Crystal; Symmetry; Case; Method; Remark; Result
Mn2Fe4Ni intermetallic; #166; (0001)-oriented surface, 13.9 Å thick film; r2SCAN; -; "average DOS within approximately ±0.2 eV of the Fermi level 0.966 states/eV per atom; spin polarization near EF -53.05 %; max. atomic spin moment ms 2.987 μB"
Ga2Sn2Bi; P4/mbm; (100) surface, 8.5 Å film; r2SCAN; doubtful; average DOS within approximately ±0.2 eV of the Fermi level 0.364 states/eV per atom
CaMgNi2In4 intermetallic; #38; (010)-oriented surface, 6.3 Å thick film; r2SCAN; -; average DOS within approximately ±0.2 eV of the Fermi level 0.587 states/eV per atom
titanium cobalt silicide TiCo2Si; -; film, in (110) orientation,, around 8 angstroms thick, outermost cobalt swapped out for nickel; HSE06; -; "average DOS within approximately ±0.2 eV of the Fermi level 0.141 states/eV per atom; spin polarization near EF 33.12 %"
VNi2Zn intermetallic; #123; -; HSE06; -; "average DOS within approximately ±0.2 eV of the Fermi level 0.379 states/eV per atom; average band velocity magnitude at EF 5.310 10⁵ m/s"
Pd2AuCu3 intermetallic; #123; -; HSE06; -; average DOS within approximately ±0.2 eV of the Fermi level 0.178 states/eV per atom
FeCoNi4 intermetallic; #25; (110)-oriented surface, 8.0 Å thick film; SOGGA; -; "average DOS within approximately ±0.2 eV of the Fermi level 1.139 states/eV per atom; spin polarization near EF -75.39 %; max. atomic spin moment ms 2.876 μB"
Sc3GeN; #127; (101)-oriented surface, 5.3 Å thick film; r2SCAN; -; average DOS within approximately ±0.2 eV of the Fermi level 0.873 states/eV per atom
Ru4Ir4Ni intermetallic; #139; (001)-oriented surface, 3.8 Å thick film; r2SCAN; -; average DOS within approximately ±0.2 eV of the Fermi level 1.777 states/eV per atom
NbAu2; P6/mmm; (10-10) surface, 8.0 Å film; r2SCAN; -; average DOS within approximately ±0.2 eV of the Fermi level 0.820 states/eV per atom
iron cobalt germanide Fe2Co2Ge; #166; (0001)-oriented surface, 8.2 Å thick film; LDA; -; "average DOS within approximately ±0.2 eV of the Fermi level 0.586 states/eV per atom; spin polarization near EF -32.68 %; max. atomic spin moment ms 2.807 μB"
cobalt aluminum boride Co3Al2B2; #65; (100)-oriented surface, 7.3 Å thick film; vdW-DF-C09; -; "average DOS within approximately ±0.2 eV of the Fermi level 0.724 states/eV per atom; spin polarization near EF -17.01 %; max. atomic spin moment ms 1.102 μB"
ScNiGa2; Cmcm; (010) surface, 18.9 Å film; vdW-DF3-opt1; -; average DOS within approximately ±0.2 eV of the Fermi level 0.510 states/eV per atom
Sc2Pd2Sn intermetallic; #127; (100)-oriented surface, 15.0 Å thick film; MS1; -; average DOS within approximately ±0.2 eV of the Fermi level 0.484 states/eV per atom
yttrium scandium zirconium antimonide YSc2ZrSb2; #107; (100)-oriented surface, 8.3 Å thick film; r2SCAN; -; average DOS within approximately ±0.2 eV of the Fermi level 1.073 states/eV per atom
MgScNi intermetallic; -; film, in (001) orientation,, about 8 Å thick, orientation given in the ordered crystal's axes, with indium in place of the outermost magnesium; LDA; -; average DOS within approximately ±0.2 eV of the Fermi level 0.656 states/eV per atom
LaGa3; C2/m; (100) surface, 10.9 Å film; HSEsol; -; average DOS within approximately ±0.2 eV of the Fermi level 0.281 states/eV per atom
hafnium gallium nitride Hf3GaN; #63; (110)-oriented surface, 6.4 Å thick film; PBEsol; -; average DOS within approximately ±0.2 eV of the Fermi level 0.958 states/eV per atom
PdNiCu; I4mm; (110) surface, 9.4 Å film; vdW-DF-cx; -; "average DOS within approximately ±0.2 eV of the Fermi level 1.540 states/eV per atom; spin polarization near EF -70.93 %; max. atomic spin moment ms 0.701 μB"
TaW2Mo intermetallic; #99; (110)-oriented surface, 6.7 Å thick film; r2SCAN+D3(BJ)-ATM; -; average DOS within approximately ±0.2 eV of the Fermi level 0.930 states/eV per atom
PtIn2 intermetallic; #140; (101)-oriented surface, 4.2 Å thick film; r2SCAN; -; average DOS within approximately ±0.2 eV of the Fermi level 0.606 states/eV per atom
Sc5TiIn6; Immm; (001) surface, 13.3 Å film; HSE06; -; "average DOS within approximately ±0.2 eV of the Fermi level 0.407 states/eV per atom; spin polarization near EF 11.18 %; max. atomic spin moment ms 1.571 μB"
vanadium tin selenide VSn4Se10; #12; 2D form, 2 monolayers; WC; doubtful: the cells may differ in a second way, such as a distortion that only some of them made, so their differences needn't come from the stated change; "average DOS within approximately ±0.2 eV of the Fermi level 0.244 states/eV per atom; spin polarization near EF 51.65 %; max. atomic spin moment ms 0.725 μB"
Ta2Rh2In intermetallic; -; film, in (001) orientation,, thickness ≈ 8 Å, indices referred to the ordered cell; HSE06; -; average DOS within approximately ±0.2 eV of the Fermi level 0.847 states/eV per atom
barium copper selenide BaCuSe2; -; film, in (001) orientation,, about 9 Å thick, orientation given in the ordered crystal's axes, with tellurium in place of the outermost selenium; HSE06; -; average DOS within approximately ±0.2 eV of the Fermi level 0.253 states/eV per atom
TiTaNiAu intermetallic; #99; (110)-oriented surface, 9.0 Å thick film; LDA; -; average DOS within approximately ±0.2 eV of the Fermi level 0.848 states/eV per atom
Ni2CuAl4; Amm2; -; LDA; -; average DOS within approximately ±0.2 eV of the Fermi level 0.356 states/eV per atom
titanium tantalum carbide Ti2Ta2C3; #12; -; HSE06; -; average DOS within approximately ±0.2 eV of the Fermi level 0.241 states/eV per atom
Zr2Sn intermetallic; #140; (101)-oriented surface, 8.7 Å thick film; v2-sregTM; -; average DOS within approximately ±0.2 eV of the Fermi level 0.880 states/eV per atom
zirconium carbide Zr6C5; #12; (110)-oriented surface, 9.5 Å thick film; PBEsol; -; average DOS within approximately ±0.2 eV of the Fermi level 0.399 states/eV per atom
MoNiAu2 intermetallic; #99; (110)-oriented surface, 7.8 Å thick film; r2SCAN; -; average DOS within approximately ±0.2 eV of the Fermi level 0.661 states/eV per atom
Nb4W5Mo intermetallic; #123; -; optPBE-vdW; -; average DOS within approximately ±0.2 eV of the Fermi level 0.514 states/eV per atom